Task: estimate the r²SCAN result for C₂SbY₃ in P6₃/mmc, no. 194.
Answer: mean Bader atomic volume of yttrium 15.0 Å³, mean Bader atomic volume of carbon 20.2 Å³ and mean Bader atomic volume of antimony 36.9 Å³